Simulation summary

SCAN+rVV10 run on CrLa2O6 (C2/c), chlorine on the oxygen site (Cl_O) (site 3 of 3), substituted fraction x = 1/24 (remark: doubtful: it includes the strain energy of another functional's geometry) finished: substitution energy E_sub = 1.7 eV
DFT (LDA) run on famatinite-type Cu3SbSe4, bismuth on the antimony site (Bi_Sb), substituted fraction x = 1/4 (remark: doubtful: it includes the strain energy of another functional's geometry) finished: substitution energy E_sub = -0.1 eV
PET-OMat-S (machine-learned potential) run on tetradymite-type Sb2SeTe2, iron on the antimony site (Fe_Sb), substituted fraction x = 1/14 (remark: doubtful: it includes the strain energy of another functional's geometry) finished: substitution energy E_sub = 1.0 eV
SOGGA run on Pt2B (P63/mmc), beryllium on the platinum site (Be_Pt), substituted fraction x = 1/16 (remark: doubtful: it includes the strain energy of another functional's geometry) finished: substitution energy E_sub = 0.2 eV
BEEF-vdW run on CuURbS3 (Cmcm), phosphorus on the sulfur site (P_S) (5-fold site), substituted fraction x = 1/18 (remark: doubtful: it includes the strain energy of another functional's geometry) finished: substitution energy E_sub = 1.7 eV
rVV10 run on Sn2GeS3Se3 (P3m1), antimony on the selenium site (Sb_Se) (site 2 of 3), substituted fraction x = 1/12 finished: substitution energy E_sub = 0.9 eV
DFT (r2SCAN) run on YAuOSe (Cmme), S substituting for O, 1 in 8 finished: substitution energy E_sub = 4.6 eV
DFT (r2SCAN) run on Mg4Ca3Ge4 (C2/m), aluminum on the germanium site (Al_Ge) (6-fold site), substituted fraction x = 1/12 finished: substitution energy E_sub = 1.3 eV
DFT (LDA) run on BiPd2O4 (P-1), tin on the bismuth site (Sn_Bi), substituted fraction x = 1/4 (remark: doubtful: it includes the strain energy of another functional's geometry) finished: substitution energy E_sub = 0.0 eV
r²SCAN+rVV10 run on Fe3Sr2O3S2 (Pbam), bismuth on the sulfur site (Bi_S), substituted fraction x = 1/8 (remark: doubtful: it includes the strain energy of another functional's geometry) finished: substitution energy E_sub = 3.7 eV
DFT-PBEsol run on FeCo2Si (Fm-3m), rhodium on the cobalt site (Rh_Co), substituted fraction x = 1/16 finished: substitution energy E_sub = 0.1 eV
TM run on PdIr2Y4 (R-3m), zirconium on the yttrium site (Zr_Y) (7-fold site), substituted fraction x = 1/16 (remark: doubtful: it includes the strain energy of another functional's geometry) finished: substitution energy E_sub = 0.2 eV
PET-OMAD-S (machine-learned potential) run on AgY5 (P4/mmm), tantalum on the yttrium site (Ta_Y) (site 1 of 3), substituted fraction x = 1/20 finished: substitution energy E_sub = 1.4 eV
DFT-PBEsol run on chalcopyrite CuBSe2, germanium on the copper site (Ge_Cu), substituted fraction x = 1/10 finished: substitution energy E_sub = 2.9 eV
DFT-PBEsol run on AlCu4Hf (F-43m), nickel on the copper site (Ni_Cu), substituted fraction x = 1/16 finished: substitution energy E_sub = -0.7 eV
hybrid DFT (HSE06) run on GaZn2Ti3 (C2/m), cadmium on the gallium site (Cd_Ga), substituted fraction x = 1/6 finished: substitution energy E_sub = 1.5 eV
SCAN+rVV10 run on CdAgLaP2 (P3m1), nickel on the silver site (Ni_Ag), substituted fraction x = 1/9 (remark: doubtful: it includes the strain energy of another functional's geometry) finished: substitution energy E_sub = 0.4 eV
DFT (r2SCAN) run on Ta2CrRu (Fm-3m), Au substituting for Ru, 1 in 8 finished: substitution energy E_sub = 2.3 eV
DFT-PBEsol run on GaAl3B4N8 (Cm), C substituting for N (site 3 of 8), 1 in 16 finished: substitution energy E_sub = 4.6 eV
OFR2 run on InSn (P-6m2), Pb substituting for In, 1 in 18 (remark: doubtful: it includes the strain energy of another functional's geometry) finished: substitution energy E_sub = 0.0 eV
DFT (LDA) run on Zr7Te (Fm-3m), P substituting for Te, 1 in 4 (remark: doubtful: it includes the strain energy of another functional's geometry) finished: substitution energy E_sub = -0.1 eV
optB88-vdW run on RhPt3Al4 (R3), Pd substituting for Pt, 1 in 12 (remark: doubtful: it includes the strain energy of another functional's geometry) finished: substitution energy E_sub = 0.2 eV
hybrid DFT (HSE06) run on Ru4Cu3O12 (Im-3), P substituting for O, 1 in 24 finished: substitution energy E_sub = 1.6 eV
MACE-MPA-0 (machine-learned potential) run on Sn2TiO4 (P42/mbc), Zr substituting for Sn, 1 in 8 finished: substitution energy E_sub = -2.5 eV
hybrid DFT (HSE06) run on ordered In0.2Al0.8P (I-4m2), germanium on the indium site (Ge_In), substituted fraction x = 1/5 finished: substitution energy E_sub = 1.6 eV
DFT (r2SCAN) run on BaSr3Zn2 (P4mm), Zr substituting for Sr (13-fold site), 1 in 12 finished: substitution energy E_sub = 1.2 eV
r²SCAN+D3(BJ)-ATM run on RbGeF2Cl (P21/m), bromine on the chlorine site (Br_Cl), substituted fraction x = 1/6 finished: substitution energy E_sub = 0.4 eV
r²SCAN+rVV10 run on FeLa2NaO6 (R-3), manganese on the iron site (Mn_Fe), substituted fraction x = 1/4 finished: substitution energy E_sub = -0.8 eV
rVV10 run on PtTe (R-3m), rhenium on the platinum site (Re_Pt), substituted fraction x = 1/14 finished: substitution energy E_sub = 2.2 eV
r²SCAN+D3(BJ) run on ordered Sr0.5Ca0.5Al2O4 (Imm2), nitrogen on the oxygen site (N_O) (site 1 of 3), substituted fraction x = 1/24 finished: substitution energy E_sub = 5.5 eV
rev-vdW-DF2 run on Al5WNbTi (P4/mmm), germanium on the aluminum site (Ge_Al) (next to 6 Al, 2 Nb, 2 Ti and 2 W), substituted fraction x = 1/20 (remark: doubtful: it includes the strain energy of another functional's geometry) finished: substitution energy E_sub = 0.7 eV
SevenNet-0 (machine-learned potential) run on GaAg2MgF7 weberite, bromine on the fluorine site (Br_F) (next to 1 Ga), substituted fraction x = 1/28 finished: substitution energy E_sub = 1.9 eV